When rhombohedral BaGdO3 [R-3c] is calculated with DFT-r2SCAN, the magnitude of e²qQ/h at the Gd site is 128 MHz, the highest Gd NQR frequency is 64.0 MHz, the zz component of the O electric-field-gradient tensor in its principal axis system is 4.91 ×10²¹ V/m², the quadrupole asymmetry parameter for oxygen is 0.17, the magnitude of e²qQ/h at the O site is 3.04 MHz and the highest O NQR frequency is 0.907 MHz.
When trigonal MgPtNpO6 [P-31c] is calculated with DFT-r2SCAN, the effective mass of electrons in the (001) plane is 3.9 m₀ and the conduction-band effective mass along c is 37 m₀.